First-principles data

In on C's site in 4H-SiC in P63mc (4H polytype, hexagonal (h) C site, charge -1, no free-carrier scattering, averaged over directions) was studied in HSE06 (partly with r2SCAN force constants) + T-matrix and Boltzmann transport (remark: the same calculation in r2SCAN missed its lab check on dopants that give free carriers; the defect's scattering is probably a little low; from a small supercell, whose images affect the defect strongly), where its lattice thermal conductivity at 300 K (1e17 defects/cm³) equals 465 W/(m K), its lattice thermal conductivity at 300 K (1e18 defects/cm³) equals 430 W/(m K), its lattice thermal conductivity at 300 K (1e19 defects/cm³) equals 320 W/(m K) and its lattice thermal conductivity at 300 K (1e20 defects/cm³) equals 144 W/(m K). Mg on Ga's site in zinc-blende GaAs in F-43m (charge -1, no free-carrier scattering, 1e20 defects/cm³) was studied in r2SCAN + T-matrix and Boltzmann transport (remark: this method missed its lab check on dopants that give free carriers; the defect's scattering is probably a little low), where its lattice thermal conductivity at 300 K (with only the defect's force-constant change) equals 31.0 W/(m K). Interstitial tungsten in cubic C in No. 227 (neutral charge state) was studied in r2SCAN + T-matrix and Boltzmann transport (remark: this method missed its lab check; rough, as it's largely extrapolated to long waves), where its lattice thermal conductivity at 300 K (1e21 defects/cm³) equals 71.5 W/(m K). A phosphorus atom occupying a nitrogen lattice site in AlN (uncharged defects, mean over crystal directions) was studied in PBEsol (partly with r2SCAN force constants) + T-matrix and Boltzmann transport (remark: the same calculation in r2SCAN missed its lab check), where its lattice thermal conductivity at 300 K (1e17 defects/cm³) equals 312 W/(m K), its lattice thermal conductivity at 300 K (1e18 defects/cm³) equals 307 W/(m K), its lattice thermal conductivity at 300 K (1e19 defects/cm³) equals 270 W/(m K), its lattice thermal conductivity at 300 K (1e20 defects/cm³) equals 163 W/(m K) and its lattice thermal conductivity at 300 K (1e21 defects/cm³) equals 66.4 W/(m K). Ru on Si's site in diamond cubic Si in Fd-3m (neutral) was studied in PBEsol (partly with r2SCAN force constants) + T-matrix and Boltzmann transport (remark: the same calculation in r2SCAN missed its lab check; from a small supercell, whose images affect the defect strongly), where its lattice thermal conductivity at 300 K (1e17 defects/cm³) equals 131 W/(m K), its lattice thermal conductivity at 300 K (1e18 defects/cm³) equals 127 W/(m K), its lattice thermal conductivity at 300 K (1e19 defects/cm³) equals 110 W/(m K), its lattice thermal conductivity at 300 K (1e20 defects/cm³) equals 66.7 W/(m K) and its lattice thermal conductivity at 300 K (1e21 defects/cm³) equals 25.2 W/(m K). Within PBEsol (partly with r2SCAN force constants) + T-matrix and Boltzmann transport, the Ga vacancy in alpha-Ga$_2$O$_3$ (defects of charge -3 at 1 × 10²⁰ cm⁻³, no scattering by free electrons or holes) (remark: the same calculation in r2SCAN missed its lab check on dopants that give free carriers; the defect's scattering is probably a little low; the change in the bonds probably reaches beyond the atoms calculated; a lower structure may have been missed; this charge state may not be the stable one) is found to have a lattice thermal conductivity at 300 K (perpendicular to c) of 12.3 W/(m K) and a lattice thermal conductivity at 300 K (along c) of 12.6 W/(m K).